Calculations on BaCO₃ in #160 with GW (G0W0 from PBE) yield a calculated smallest direct gap of 7.312 eV.

With LAK, we obtain for 2H-CuYO2 in P63/mmc a calculated smallest direct gap of 3.088 eV.

Calculations on PbFCl-type SrFI with DFT-HSE06 yield a calculated smallest direct gap of 5.543 eV.

With HSE06+D3(BJ), we obtain for c-BAs (+2% biaxial strain parallel to (001)) a calculated smallest direct gap of 3.767 eV. As measured, unstrained BAs (F-43m) has a smallest direct gap of 4.12 eV (298 K, ellipsometry).

With DFT-PBE, we obtain for layered LiCoO2 in R-3m a calculated smallest direct gap of 1.079 eV.

With PBE+D3(BJ), we obtain for smithsonite (ZnCO3) in R-3c a calculated smallest direct gap of 4.690 eV.

Calculations on cubic BaF₂ in #225 (uniaxial strain ε = -1.5% along [110]) with HSE06@PBE yield a calculated smallest direct gap of 8.998 eV. Experimentally, unstrained BaF2 (fluorite, Fm-3m) has a smallest direct gap of 11.0 eV (single crystal, Γ15-Γ1 interband transition, above exciton peak, reflection spectra).

With PBE0@PBE, we obtain for ZnO in #216 (-2% biaxial strain parallel to (001)) a calculated smallest direct gap of 3.156 eV. Experimentally, unstrained ZnO (zinc blende, F-43m) has a band gap of 3.27 eV.

Calculations on GeSi3 in P3m1 (-3% biaxial strain in the (0001) plane) with GW (G0W0 from PBE) yield a calculated smallest direct gap of 1.733 eV.

Calculations on antifluorite Na₂Se (-1% biaxial strain parallel to (110)) with DFT (LDA) yield a calculated smallest direct gap of 2.129 eV.

With HSE06@PBE, we obtain for rocksalt SrSe a calculated smallest direct gap of 3.717 eV. Experiment gives it a smallest direct gap of 4.47 eV (NaCl structure, 2 K, at X).

Calculations on Ga₂AlSb₃ in #156 with PBEsol+D3(BJ) yield a calculated smallest direct gap of 0.237 eV.